According to HSE06 hybrid DFT, the (11-20) surface of InAl4P3Sb2 (space group R3m) (6.2 Å film) has a calculated minimum vertical band gap of 0.808 eV.
At the r2SCAN meta-GGA level, the (010) facet of indium aluminum antimonide (In<sub>2</sub>AlSb<sub>3</sub>) (space group Imm2, orthorhombic) (d<sub>slab</sub> = 13.6 Å) shows a calculated minimum vertical band gap of 1.151 eV.
At the HSE06 hybrid DFT level, the (010) facet of barium vanadium oxide (BaV<sub>2</sub>O<sub>6</sub>) (space group C2/m, monoclinic) (d<sub>slab</sub> = 5.6 Å) shows a calculated minimum vertical band gap of 4.702 eV.
At the HSE06 hybrid DFT level, the (100) facet of cadmium mercury sulfide (Cd<sub>2</sub>HgS<sub>3</sub>) (space group Cmc2<sub>1</sub>, orthorhombic) (d<sub>slab</sub> = 12.4 Å) shows a calculated minimum vertical band gap of 2.152 eV.
At the r2SCAN meta-GGA level, the (001) facet of alpha-cristobalite GeO<sub>2</sub> (d<sub>slab</sub> = 10.8 Å) shows a calculated minimum vertical band gap of 2.710 eV. Measurements on bulk GeO2 (rutile, P42/mnm) find a band gap of 4.6 eV.
At the HISS+SOC level, the (010) facet of double perovskite MgLa<sub>2</sub>ZrO<sub>6</sub> (d<sub>slab</sub> = 11.5 Å) shows a calculated minimum vertical band gap of 5.464 eV.
According to HISS, the (0001) surface plane of ThCs₂I₆ (space group P3̄m1, trigonal) (6.8-Å-thick slab) has a calculated minimum vertical band gap of 4.570 eV.
At the SCAN level, cesium sodium zinc sulfide (CsNaZnS<sub>2</sub>) (space group C2/c, monoclinic) shows a calculated minimum vertical band gap of 3.015 eV.